Calculated properties

Calculations on the Hf_{Al} defect in AlN (charge 0, spin 1/2, about Cs symmetry, nucleus: Al with 4 N at 1.87 to 1.89 Å, 3.26 Å from the atom with the most spin) with DD-PBE0 on HSE06 geometries yield a ²⁷Al quadrupolar coupling constant of 1.43 MHz and an atomic spin population (Voronoi partitioning) of 0.010 electrons.
With PBEsol ΔSCF on HSE06 geometries, we obtain for an O atom (bonded to 2 Si at 1.63 to 1.66 Å with an angle of 118°; 5.2 Å from the defect's centre; 1.2 Å into the amorphous SiO2 from the interface) at an O vacancy (charge 0; 2.5 Å into the monoclinic HfO2 from the interface) in a stack of monoclinic-phase (001) HfO2 on top of a-SiO2 (remark: atoms' shifts narrowly missed their lab check; one small model of the interface) an O 1s binding energy shift with respect to the same atom without the defect of -0.04 eV, an initial-state component of the O 1s CLS vs. the same atom in the defect-free cell of -0.04 eV and a final-state (screening) contribution to the O 1s binding energy shift relative to the same atom in the defect-free structure of 0.00 eV.
Calculations on water-induced splitting of the B(OH)2-OSi(OH)3 cluster (borosilicate glass model) at its B-O linkage in aqueous medium (6 further explicit waters, in pure water, associative path) with LC-ωPBE-D3(BJ)/SMD//B3LYP-D4 (remark: this method missed its lab check; in ωB97M-V/SMD it lies below a neighboring minimum, so is no barrier from that side) yield a Gibbs energy ΔG of transition state 2 (transfer of hydrogen) relative to the infinitely separated reactants at 25 °C of 20.5 kJ/mol and a TS4 Gibbs energy ΔG referenced to the separate reactants at 25 °C (B–O bond rupture) of 39.2 kJ/mol.
With PBEsol ΔSCF on HSE06 geometries, we obtain for an In atom (bonded to 4 O at 2.12 to 2.18 Å and 1 N at 2.14 Å; bonded to the added N; 0.9 Å into the amorphous InGaZnO4 from the interface) at an O vacancy with added NH (charge 0; 1.6 Å into the amorphous InGaZnO4 from the interface) in a stack of amorphous SiO2 on an amorphous InGaZnO4 substrate (remark: atoms' shifts narrowly missed their lab check; one small model of the interface) an In 3d binding energy shift with respect to the same atom without the defect of -0.13 eV, an initial-state component of the In 3d CLS vs. the same atom in the defect-free cell of -0.08 eV and a final-state (screening) contribution to the In 3d binding energy shift relative to the same atom in the defect-free structure of -0.05 eV.
Calculations on an O atom (bonded to 1 In, 1 Ga and 1 Zn; 3.27 Å from the defect) at an O vacancy (charge +2; the missing O was bonded to 2 Ga and 2 Zn; nearest metals Ga at 2.1 Å, Zn at 2.2 Å, Zn at 2.5 Å, Ga at 2.6 Å and Ga at 3.4 Å) in amorphous In-Ga-Zn-O (In:Ga:Zn = 1:2:1) with DFT-r2SCAN (remark: such values missed their lab check; a learned potential made the glass) yield a C_Q (e²qQ/h) of ¹⁷O of 2.61 MHz and an asymmetry parameter of the nuclear quadrupole interaction of 0.67.
Calculations on the Pd_{Zr} defect in baddeleyite (ZrO2) (net spin 0 μB at charge 0 and 1 μB at charge -1) with HISS (remark: such values missed their lab check) yield an E_rel (q = 0, from the q = -1 geometry) of 1.33 eV, a Huang–Rhys factor in charge state 0, starting from the geometry of charge state -1 of 24, an effective mode energy in charge state 0, one-dimensional 0/-1 configuration coordinate of 51 meV, an E_rel (q = -1, from the q = 0 geometry) of 1.40 eV, a Huang–Rhys factor in charge state -1, starting from the geometry of charge state 0 of 28 and an effective mode energy in charge state -1, one-dimensional 0/-1 configuration coordinate of 46 meV.
Calculations on gaseous SbCl3(SMe2)⁻ (doublet, anion of: trichloro(dimethyl sulfide)antimony) with ωB97X-D3(BJ) yield a largest Cl–Sb–S bond angle of 164 deg.
Calculations on F hopping between interstitial positions in HfB2 (P6/mmm) (in the slowest direction, along [001]) with r2SCAN + harmonic transition-state theory (remark: not checked against measurements; most of the impurity would be trapped at vacancies, so a measured diffusivity would be lower) yield a base-10 logarithm of the diffusivity D (m²/s) at 100 °C of -33.9, a base-10 logarithm of the diffusivity D (m²/s) at 400 °C of -21.2, a base-10 logarithm of the diffusivity D (m²/s) at 800 °C of -15.2, an activation energy for diffusion from the Arrhenius slope at 400 °C of 2.12 eV and a log10 of the diffusion pre-exponential factor D_0 (m²/s) at 400 °C of -5.3.
Calculations on SiCl4 adsorbed on Ru/Si-terminated CsCl-type RuSi(110) precovered with 12.3 F per nm² (0.97 nm² cell) with r2SCAN+rVV10//rev-vdW-DF2 (remark: the same calculation in rev-vdW-DF2 missed its lab check on clean surfaces; the surface itself rearranges; the layer rearranges into a lower form than its reference; an adsorbed state may be short-lived; the layer has a lower arrangement that the search missed; may include a further rebuilding of the surface) yield an adsorbate binding energy (negative = attractive) of -0.41 eV and a ΔE_ads relative to the clean surface (positive = weaker adsorption) of 0.11 eV.
Calculations on the reaction Cu(hfac)(vtms)* → Cu(CF3C(O)CC(CF3)O)(vtms)* + H* on Al-terminated θ-CuAl2(001) precovered with 5.5 C2H5 per nm² (1.83 nm² cell, hfac: hexafluoroacetylacetonate, vtms: vinyltrimethylsilane, SiC5H12) with RPBE//rev-vdW-DF2 (remark: the surface itself rearranges; the layer rearranges into a higher form than its reference, and a lower one may exist; any barrier to entering the layer is left out) yield a transition-state energy relative to the gas-phase reactant of 6.61 eV.
With ωB97M-V/C-PCM//B3LYP-D4, we obtain for the aqueous cleavage of the Si-Ge bond of Si(OH)-Ge at a corner of a ten-atom cage cut from silicon and capped with H, as on a (111) face, with Si elsewhere (a cluster model of SiGe) by HF2⁻ (3 further explicit waters, etchant at 1 mol/L, associative path) (remark: this method missed its lab check; the change with temperature is unreliable; rough, as its top isn't a saddle; ωB97M-V's barriers for Ge and SiGe are far above those from measured etch rates) a common logarithm of the transition-state theory (TST) rate per bond per second in 1 molar etchant at 80 °C of 3.6.
Calculations on an ordered monolayer of the alkyne C12H5F17 (R-C≡CH → RCC* + ½ H2, R = 1H,1H,2H,2H-perfluorodecyl) on bare Ag(111) surface (3.47 molecules per nm², 1 per cell) with optB88-vdW on rev-vdW-DF2 geometries (remark: not checked against measurements; noisy by about 0.05 eV) yield a φ (uncoated substrate) of 4.77 eV.